Calculated properties

| Formula | Symmetry | System | Method | Remark | Result |
|---|---|---|---|---|---|
| WC | P-6m2 | free-standing 0.71 nm thick (0001) film, 5 atomic layers, both faces W-terminated, with 6.8 Cl atoms/nm² adsorbed in an ordered layer on the top face, 300 K, current along [11-20] | RPBE on rescaled r2SCAN geometries | not checked against measurements; the adsorbed atoms are so close that they probably repel and overlap | ballistic-limit G/W 5.09 G₀/nm; ballistic conductance per unit cross-sectional area 0.551 ×10¹⁵ S/m²; ratio of ballistic conductance per cross-sectional area to that of the bulk 2.00; σ/σ_bulk in the constant relaxation time approximation with τ = τ_bulk 1.31; ballistic conductance normalised by that of the bare film for the same transport direction 0.974 |
| SiC | No. 186 | Ge_Si at the C-core 90° Shockley partial in the basal plane, 4H polytype, Burgers vector 1/3⟨1-100⟩, line along ⟨11-20⟩, glide plane (0001), core structure: glide set, with the double-period reconstruction, one defect per 12.3 Å of line | HSE06 on r2SCAN geometries | the same calculation in r2SCAN missed its lab check in Si | Eb to the dislocation (Eb > 0 attractive), EF − E_VBM = 0.49 eV 0.28 eV; Eb to the dislocation (Eb > 0 attractive), EF − E_VBM = 2.91 eV 0.28 eV |
| hydroxylated β-Ga2O3(010), with 5.8 terminal OH and 5.8 bridging OH per nm² | - | reaction O-InEt2* + H2O → O-InEt(OH)* + C2H6 (co-reactant's ligand exchange; following O-H* + InEt3 → O-InEt2* + C2H6; the grafted In is bonded to one O and two OH of the surface), 1.37 nm² cell | ωB97M-V//r2SCAN+rVV10 | not checked against measurements | binding energy before reaction (negative if bound) -0.73 eV; E_rxn (separated products vs. separated reactants) -0.93 eV; reaction energy at the most stable site found, from separated reactants to separated products -1.72 eV; reaction energy ΔE, separated reactants → adsorbed products (before desorption) -1.28 eV; E_des of the gaseous product 0.34 eV |
| In-Ga-Zn oxide (amorphous, 3:1:2 metal atomic ratio) | - | O atom (bonded to 1 In, 1 Ga and 1 Zn; 3.23 Å from the defect) at an O vacancy (charge 0; the missing O was bonded to 1 In and 2 Zn; nearest metals Zn at 1.7 Å, Zn at 1.8 Å, In at 1.8 Å, In at 3.2 Å and Ga at 3.5 Å) | r2SCAN | not checked against measurements; a learned potential made the glass; with the core hole its sign may differ | O 1s XPS binding energy shift (initial-state approximation) referenced to the mean of all O sites in the defect-free film -0.25 eV; initial-state O 1s core-level binding energy shift relative to the same atom in the defect-free structure -0.02 eV |
| Ga7AlAs8 | F-43m | Zr on Al's site, an ordered alloy, in the growth that favours it most, with chemical potentials relative to the elements of -2.46 eV for Zr and -1.04 eV for Al | r2SCAN with HSE06 band edges | not checked against measurements | defect formation energy at the valence band maximum (q = +1) 1.52 eV; defect formation energy at the valence band maximum (q = 0) 2.64 eV; energy of defect formation with the Fermi level at the gap centre 2.26 eV |
| α-quartz SiO2 | - | Al substitutional on Si neighboring interstitial Na, ground-state structure at each charge state q | HSE06 | not checked against measurements | lowest eigenvalue of the elastic dipole tensor in charge state 0 (positive for lattice expansion) 2.4 eV; middle principal value of the elastic dipole tensor Pij at q = 0 (positive = expands the crystal) 4.0 eV; largest principal value of the elastic dipole tensor in charge state 0 (positive for lattice expansion) 8.6 eV |
| InGaZnO4 | No. 10 | vacancy on the In sublattice neighboring interstitial H, with an ordered cation distribution, In sublattice site surrounded by 6 O at 2.19 Å on average, net spin moment 1 μB when the charge is +1 and 0 μB when it is 0 | r2SCAN | one charge is never the lowest (negative U); the spin is unsure; such barriers missed their lab check, and real ones can be far lower | height of the crossing point above the initial-state minimum in the configuration coordinate diagram, electron capture at q = +1 0.00 eV |
| BaZrO3-based perovskite alloy with 1 La on the Ba sublattice and 1 N on the O sublattice per 8 formula units | - | lowest-energy configuration found, zero stress, space group P1, pseudocubic axes a ≤ b ≤ c, single-domain response at 0 K and constant strain | PBEsol | not checked against measurements; functionals disagree on whether it's polar; seems to include a switch that may be irreversible; the cell is polar, so this may be a frozen ferroelectric's response | b-axis large-signal dielectric constant κ for a ±1 MV/cm field swing 71.4; polarization change ΔP along b under a field of 1 MV/cm applied in the stiffer sense 4.66 μC/cm²; energy stored per unit volume in a 1 MV/cm field along the stiffer of the ±b directions 2.25 J/cm³; electric-field-induced polarisation under 1 MV/cm in the more polarisable sense of the b axis 7.80 μC/cm²; volumetric capacitive energy density at 1 MV cm⁻¹ along b, for the field sign giving the larger induced polarization 2.89 J/cm³ |
| wurtzite ZnO | No. 186 | Tc substitutional on Zn, spin magnetic moments of 3 and 4 μB in charge states +2 and +1, respectively, metastable in charge state +2 | HSE06 + one-dimensional multiphonon theory | such values missed their lab check badly, and real capture can be far faster | direct nonradiative multiphonon hole capture cross section at T = 300 K, initial charge state +1 2.1e-20 cm²; direct nonradiative multiphonon hole capture cross section at T = 150 K, initial charge state +1 7.5e-22 cm²; direct nonradiative multiphonon hole capture cross section at T = 450 K, initial charge state +1 1.4e-19 cm²; hole capture coefficient Cp at 300 K by direct multiphonon capture, initial charge state +1 1.9e-13 cm³/s; activation energy of the hole capture cross section near 300 K for charge state +1 0.13 eV |
| Ni2Si | No. 62 | vacancy-mediated Co diffusion, Ni-substitutional, in a pair with V_Ni, axes chosen so that c > a > b | RPBE on r2SCAN geometries | not checked against measurements; activation energies built on it missed their lab check | migration energy along [010] 1.17 eV; upper-bound migration barrier for diffusion in the (100) plane 1.57 eV; upper bound on the 3D migration barrier 1.67 eV; maximum saddle-point energy of the dopant-moving jumps, with the lowest dopant–vacancy pair as zero 1.17 eV |
| gaseous Co(CF3)(CO)3 | - | name: tricarbonyl(trifluoromethyl)cobalt | binary-encounter-Bethe (BEB) theory on G0W0 levels//ωB97X-D3(BJ) | not checked against measurements; a ground state's spin is unsure | total electron ionization cross section at 70 eV 16.9 Å²; total electron ionization cross section at 100 eV 17.9 Å²; total electron ionization cross section at 200 eV 16.2 Å²; total electron ionization cross section at 500 eV 10.8 Å²; total electron ionization cross section at 1000 eV 6.88 Å² |
| the reactant complex of the gas-phase protolysis CuCl + HBr → CuBr + HCl | - | singlet | PW6B95-D3(BJ)//ωB97X-D3(BJ) | not checked against measurements | enthalpy minus the summed enthalpies of the isolated reactants, all at 298 K -81.9 kJ/mol |
| cubic Sc2O3 | - | Al substitutional on Sc neighboring a F substitutional on O, charge state 0, C1 symmetry | HSE06 at r2SCAN's lattice | - | mean Al–O distance (defect Al to 2 O neighbours) 1.910 Å; bond length r(F–Al) in the defect centre 1.987 Å |
| the reaction HCOOH* → HCO* + OH* on Ru(0001) precovered with 1.3 chd per nm² | - | 1.59 nm² cell, chd: 1,3-cyclohexadiene | harmonic transition-state theory on r2SCAN+rVV10//rev-vdW-DF2 | the same calculation in rev-vdW-DF2 missed its lab check on clean surfaces' barriers; the search may have missed a lower arrangement of the layer; any barrier to entering the layer is left out | log10 of the reactive sticking probability at 300 °C, assuming no blocking by the layer 0.0 |
| tin grain-boundary diffusion along the CSL Σ5 (210)[001] symmetric tilt boundary in face-centred cubic iridium | - | - | r2SCAN | this method missed its lab check | activation energy for migration of the Sn–vacancy pair on Ir sites along [001] 2.54 eV; activation energy for migration of the Sn–vacancy pair on Ir sites along [1-20] 2.81 eV; Sn interstitial/interstitialcy migration energy, [001] direction 1.65 eV; Sn interstitial/interstitialcy migration energy, [1-20] direction 2.30 eV |
| m-ZrO2 | - | S substitutional on O, charge +3, spin 1/2, on the O site with 3 Zr at a mean 2.09 Å, about C1 symmetry, nucleus: O with 1 S at 1.64 Å and 3 Zr at 2.25 to 2.38 Å, 1.64 Å from the atom with the most spin | HSE06 | this charge is never the stable one | principal component of A(¹⁷O) with the smallest absolute value 4.53 MHz; principal component of A(¹⁷O) with the second-largest magnitude 7.85 MHz; ¹⁷O HFC principal value Aii (greatest in magnitude) -52.6 MHz; core-polarization contribution to the ¹⁷O isotropic hyperfine coupling constant 14.8 MHz |
| bare Pt(111) | - | C atom (in C6H14NSi; bonded to 3 H and C; one of 4 alike) of reacted SiH3(NiPr2) (split into C6H14NSi (on Pt) and 3 × H (on Pt)), coverage 0.94 per nm² | r2SCAN ΔSCF on r2SCAN+rVV10 geometries | not checked against measurements; other products may be lower | C 1s binding energy shift with respect to C bound to 3 H and another C in gaseous SiH3(NiPr2) (adsorbate-free surface's work function added) -0.22 eV; initial-state contribution to the C 1s core-level shift relative to C bonded to 3 H and C in gas-phase SiH3(NiPr2) (work function of the adsorbate-free surface added) 1.25 eV; screening contribution to the C 1s binding energy shift with respect to C bound to 3 H and C in gaseous SiH3(NiPr2) (adsorbate-free surface work function added) -1.47 eV |
| MgZn3Se4 | P-43m | Cr on Zn's site, an ordered alloy | HSE06 | this method missed its lab check on levels | FWHM at 300 K of the luminescence from electron capture by a centre of charge +1 0.36 eV |
| C interstitial near the amorphous HfO2/amorphous InGaZn4O7 interface | - | 1.1 Å into the amorphous InGaZn4O7 from interface 2, bonded to 3 O at charge +4, bonded to 1 In + 2 O at charge 0 | HSE06 | one site in one model; a metastable level; the glass itself may hold the carrier; includes a wider rearrangement of the stack; the defect moves or rebonds away from this site; not converged with the cell's size; this method missed its lab check | (+1/0) charge transition level above the a-InGaZn4O7 VBM 2.02 eV; trap depth below the conduction band of amorphous InGaZn4O7, +1/0 transition 0.46 eV; (+1/0) charge transition level above the a-HfO2 VBM 2.04 eV; trap depth below the conduction band of amorphous HfO2, +1/0 transition 3.52 eV |
| In-Ga-Zn oxide (amorphous, 3:2:1 metal atomic ratio) | - | O atom (bonded to 2 Ga and 1 Zn at 1.83 to 1.94 Å), quenched, defect-free, sample ID 5 | r2SCAN with semicore states | such values missed their lab check; a learned potential made the glass | ¹⁷O QCC (C_Q) 5.75 MHz |
| bare TiN(100) surface | - | I atom (in I3Si; bonded to Si) of reacted SiI4 (split into I3Si (on Ti) and I (on Ti)), at a coverage of 0.86/nm² | r2SCAN+rVV10 | other products may be lower | I–Si bond length 2.48 Å; vertical position with respect to the top non-H surface atom prior to adsorption 4.4 Å |
| gas-phase dissociative electron attachment e⁻ + ScH(NEtMe)2 → Sc(NEtMe)2 + H⁻ | - | - | B2GP-PLYP-D3(BJ)//ωB97X-D3(BJ) | not checked against measurements | thermochemical threshold Eth(0 K) 2.59 eV |
| C | No. 227 | Tc at a substitutional site, charge 0, spin 1/2, about D2d symmetry, nucleus: C with 4 C at 1.53 to 1.55 Å, 4.38 Å from the atom with the most spin, mean of 4 alike | DD-PBE0 on HSE06 geometries | - | ¹³C Fermi contact term a 1.05 MHz; ¹³C anisotropic hyperfine parameter b (A∥ = a + 2b) 0.23 MHz; Voronoi spin population of the atom 0.000 electrons |
| O-substituted GaAlAs2 (P-4m2, 3.12% of As atoms replaced, dopant density 6.8×10²⁰ cm⁻³) | - | chemically ordered alloy, supercell of neutral dopants, lattice constants from undoped r2SCAN, m dopant site, SOC not included | TASK on r2SCAN geometries | not checked against measurements; another form is close in energy, and other methods may prefer it | mag. moment/dopant 1 μ_B; local magnetic moment of O 0.04 μ_B; magnetic moment on the ligands of O 0.32 μ_B |
| PtAl2 | No. 225 | CaF2-type, tensile loading along [111] at a fixed hydrostatic tensile stress of 2 GPa, remaining stresses relaxed, σ and ε referenced to the hydrostatic state | RPBE | - | true stress σ at a tensile strain of 15% 11.5 GPa |
| amorphous In-Ga-O with In:Ga = 1:2 | - | O atom (bonded to 3 In and 1 Ga; 3.24 Å from the defect) at an O vacancy (charge +2; the missing O was bonded to 1 In and 2 Ga; nearest metals In at 2.1 Å, Ga at 2.2 Å, Ga at 2.4 Å, Ga at 3.0 Å and Ga at 3.7 Å) | LAK on r2SCAN geometries | such values missed their lab check; a learned potential made the glass; includes a lasting rearrangement of the glass | ¹⁷O QCC (C_Q) -2.75 MHz |
| otherwise bare InP(110) | - | reaction SiH3* → SiH2* + H* (decomposition of an adsorbed fragment; the group's H moves to a surface P atom that is three or more bonds from its site, and its Si atom bonds to a surface In atom that is two bonds from its site) at two bonded surface atoms (In-SiH3 and P-H), periodic surface cell, 1.47 nm² | r2SCAN+rVV10 | - | ZPE correction to Ea -0.11 eV; ZPE contribution to the reaction energy ΔE 0.00 eV |
| NbSi2 | P6222 | Sn migration by the vacancy mechanism, on Si's site, paired with a vacancy of Si | PBEsol on r2SCAN geometries | not checked against measurements | binding energy of the solute–vacancy pair (positive values mean binding) 0.41 eV |
| gaseous Ga2(C5H4N)2(Me)4 in the saturated vapor over solid Ga2(C5H4N)2(Me)4 (C5H4N has SMILES [c-]1ccccn1) | - | C2/c molecular crystal, primitive cell of 4 formula units, disorder represented by an ordered model | PBE0-D4//rev-vdW-DF2 | the same calculation in rev-vdW-DF2 missed its lab check on differences between like compounds; melting and decomposition are ignored; this method overstates metal-organics' vapor pressures, on average over tenfold | vapour-phase mole fraction at the temperature where the vapour pressure reaches 1 Torr 1 |
| wurtzite GaN | No. 186 | Mn substitutional on Ga neighboring a vacancy on the N sublattice, charge -1, spin 2, about C1 symmetry, nucleus: Ga with 3 N at 1.96 to 2.00 Å, 2.82 Å from the atom with the most spin | r2SCAN on HSE06 geometries | may be spin-contaminated; the sign means little, as η is near 1 | e²qQ/h for ⁶⁹Ga -12.6 MHz |
| Pca2₁ Hf0.5Zr0.5O2 with 6.25% Ca on cation sites, compensated by vacancies on 3.12% of O sites | - | in-plane lattice fixed to the polar phase's (111) plane at +2% biaxial strain, most stable orientation of this phase, one Hf15Zr15Ca2O62 special quasirandom structure | r2SCAN+rVV10 | - | mean Bader charge on Ca atoms 1.59 e; mean Bader charge on Hf atoms 2.73 e; mean Bader charge on Zr atoms 2.68 e; mean Bader charge on O atoms -1.36 e |
| HfO2 | - | recoiling O atom, monoclinic baddeleyite structure, axes a < b < c, β = 99°, bonded to 3 Hf, 192-atom cell at 0 K, kicked about 3° off [010], 40° from pointing at a bonded neighbour, on a line that passes 1.2 Å from the O atom 2.5 Å ahead, one trajectory after a recoil of 22.6 eV | r2SCAN molecular dynamics | - | recoil atom kinetic energy after 27.69 fs 2.71 eV; recoil atom kinetic energy after 41.2 fs 1.48 eV; recoil atom kinetic energy after 63.52 fs 0.36 eV; recoil atom kinetic energy after 95.12 fs 1.19 eV; recoil atom kinetic energy after 138.59 fs 0.24 eV; recoil atom kinetic energy after 209.28 fs 0.36 eV |